Simulation summary

compound  symmetry  theory  formation energy [eV per atom]
Y4Ti3SnO14  R-3m  DFT (r2SCAN)  -3.44
Hf2Fe7  C2/m  DFT (r2SCAN)  -0.14
YW15Rh48  Fmm2  DFT (PBEsol)  -0.32
Ta44MnB90  C2/m  DFT (PBEsol)  -0.71
MgAl2Se4  R-3m  HSE06+D3  -1.10
CdInPS  R3m  HSE06+D3  -0.51
La5Sn2O12  C2/m  DFT (r2SCAN)  -3.03
LaIn7Al24P32  P-43m  r2SCANh  -0.67